DFT results

We ran WC on SrY2S3 (Immm) (remark: doubtful: it includes the strain energy of another functional's geometry) and found that its energy relative to the P-3m1 (form 1) phase is 30.06 meV atom⁻¹.